Simulation summary

Formula & Symmetry & Case & Method & Result \\
\hline
Zr2ReCN & P4/nmm & spin-orbit: if heavy & the bands' velocities (r2SCAN, with PBEsol's spin-orbit correction) & unscreened plasma frequency (r2SCAN, spin-orbit corrected where applicable) 4.43 eV \\
tetragonal Be$_{2}$SiAs$_{2}$Te & I$\bar{4}$m2 & (001) surface plane & r2SCAN+rVV10 & surface energy per unit area 1.08 J/m² \\